Within optB88-vdW//r²SCAN+rVV10, an inhibitor layer of phenol (bound by phenol → C6H5O* + ½ H2) on clean W(110) (surface cell area 1.48 nm²) (remark: r2SCAN+rVV10 missed its lab check on layers' densities and losses) is found to have a reaction energy per added molecule (from 0 to 0.7 per nm²) of -2.92 eV, a reaction energy per added molecule (from 0.7 to 1.3 per nm²) of -2.99 eV, a reaction energy per added molecule (from 1.3 to 2 per nm²) of -3.09 eV and a reaction energy per added molecule (from 2 to 2.7 per nm²) of -1.59 eV.
An ordered monolayer of the carboxylic acid C19H38O2 (R-COOH → RCOO* + ½ H2, R = octadecyl) on clean Cu(111) was studied in r²SCAN+rVV10 on rev-vdW-DF2 geometries (remark: not checked against measurements; a small difference, which magnifies errors), where its reaction energy per added molecule (on going from 3.64 to 4.55 per nm², negative if favourable) equals -2.3 eV and its reaction energy per added molecule (on going from 4.55 to 5.21 per nm², negative if favourable) equals -2.5 eV.
An inhibitor layer of 1,2-ethanedithiol (bound by ethanedithiol + OH* → C2H5S2* + H2O) on amorphous HfO2 surface with an OH density of 6.7 nm⁻² (surface cell area 1.19 nm²) was studied in ωB97M-V//r²SCAN+rVV10 (remark: r2SCAN+rVV10 missed its lab check on layers' densities and losses; one patch of a glass that a learned potential made), where its reaction energy per added molecule (from 0 to 0.8 per nm²) equals -0.26 eV, its reaction energy per added molecule (from 0.8 to 1.7 per nm²) equals -0.19 eV and its reaction energy per added molecule (from 1.7 to 2.5 per nm²) equals -0.45 eV.
Within HSE06-D3(BJ)//r²SCAN+rVV10, an inhibitor layer of (dimethylamino)trimethylsilane (bound by SiMe3(NMe2) + H* → SiC3H9* + C2H7N) on amorphous SiO2 surface with an OH density of 4.1 nm⁻² (surface cell area 1.45 nm²) (remark: r2SCAN+rVV10 missed its lab check on layers' densities and losses; one patch of a glass that a learned potential made; the slab has a lower form) is found to have a reaction energy per added molecule (from 0 to 0.7 per nm²) of -1.11 eV, a reaction energy per added molecule (from 0.7 to 1.4 per nm²) of -1.12 eV, a reaction energy per added molecule (from 1.4 to 2.1 per nm²) of -0.90 eV, a reaction energy per added molecule (from 2.1 to 2.8 per nm²) of -0.68 eV and a reaction energy per added molecule (from 2.8 to 3.4 per nm²) of -0.20 eV.
Within rev-vdW-DF2//r²SCAN+rVV10, an inhibitor layer of benzenethiol (bound by PhSH + OH* → C6H5S* + H2O) on amorphous Al2O3 surface with an OH density of 7.2 nm⁻² (surface cell area 1.11 nm²) (remark: r2SCAN+rVV10 missed its lab check on layers' densities and losses; one patch of a glass that a learned potential made; the slab has a lower form) is found to have a reaction energy per added molecule (from 0 to 0.9 per nm²) of -0.18 eV and a reaction energy per added molecule (from 0.9 to 1.8 per nm²) of -0.05 eV.